Computed values

| crystal | case | theory | remark | position of the slab's highest filled level on the vacuum scale prior to the reaction step [eV] | vacuum-referenced LUMO level of the slab prior to the reaction [eV] | outward dipole moment of the cell at the transition state relative to the unreacted surface [e Å] |
|---|---|---|---|---|---|---|
| α-cristobalite SiO2(101) with 4.9 single silanols per nm² | reaction Ga-O-H* + ZrCl4 → Ga-O-ZrCl3* + HCl (next cycle's ligand exchange; following O-H* + GaMe3 → O-GaMe2* + CH4 and then O-GaMe2* + H2O → O-GaMe(OH)* + CH4 and then O-GaMe(OH)* + H2O → O-Ga(OH)2* + CH4; the grafted Ga is bonded to one O and one OH of the surface), 1.63 nm² cell | r2SCAN+rVV10 | the starting surface has a lower form | -7.76 | -1.70 | -0.73 |